Calculated properties

ZnGaPS (R3m)
functional: r²SCAN
remark: with a line 98% as strong at 308 cm⁻¹
strongest infrared line: 375 cm⁻¹

PbGa2O4 (Ama2)
functional: r²SCAN
strongest infrared line: 437 cm⁻¹
strength of the strongest infrared line: 651 km/mol per formula unit
strength per volume of all the infrared lines: 42.51 km/mol per Å³
share of the strongest infrared line in the strength of all: 14 %
highest vibration at Γ, without the longitudinal shift: 783 cm⁻¹

BiScO4 (P2/c)
functional: r2SCAN+rVV10
remark: with a line 92% as strong at 374 cm⁻¹
strongest infrared line: 434 cm⁻¹

AgCrF6 (P-1)
functional: r2SCAN+U
strongest infrared line: 543 cm⁻¹
strength of the strongest infrared line: 1101 km/mol per formula unit
strength per volume of all the infrared lines: 30.97 km/mol per Å³
share of the strongest infrared line in the strength of all: 34 %
highest vibration at Γ, without the longitudinal shift: 640 cm⁻¹

FeTiO3 (P-1)
functional: r2SCAN+U
remark: with a line 98% as strong at 527 cm⁻¹
strongest infrared line: 283 cm⁻¹